We ran r²SCAN+rVV10 on Tl3O2H (C2/m, No. 12) and found that its electron effective mass is 0.81 m_e.

When the Ca-Y-Ni-Ga compound CaY2Ni4Ga2 (C2/m, No. 12) is calculated with r²SCAN, the electrons per atom (filled shells, Ga 4p) is 2.8 and the band centre from the Fermi level (filled shells, Ga 4p) is -2.79 eV.

When HfRu2RhB (P4/mmm) is calculated with r²SCAN, the electrons per atom (filled shells, B 2p) is 2.4 and the band centre from the Fermi level (filled shells, B 2p) is -4.73 eV.

When Zr5Co2Rh (I4/mcm) is calculated with r²SCAN, the mean interband ε2 from 800 to 2500 nm is 55.

We ran r²SCAN+rVV10 on VSbSe3 (Pnma, No. 62) and found that its band centre from the valence band top (filled shells, Se 4p) is -3.13 eV.

When FeBeSi (iron beryllium silicide) (I4mm, No. 107) is calculated with r²SCAN shifted to the HSE06 gap, the calculated onset above band gap is 0.57 eV, the onset of direct absorption at 10 per μm is 2.46 eV, the direct absorption at 589 nm is 1.2 per μm and the efficiency of an ideal solar cell 0.5 μm thick by direct absorption is 13.7 %.

We ran r²SCAN on MnN (manganese nitride) (C2/m, No. 12) and found that its cohesive energy is 4.57 eV/atom and its density is 5.43 g/cm³.

We ran r²SCAN on La5Fe2Bi (Fmmm) and found that its states at the Fermi level per eV per atom of its element (La 5d) is 0.61, its states at the Fermi level per eV per atom of its element (La 4f) is 0.056, its states at the Fermi level per eV per atom of its element (Fe 3d) is 0.37, its states at the Fermi level per eV per atom of its element (Bi 6s) is 0.010 and its states at the Fermi level per eV per atom of its element (Bi 6p) is 0.082.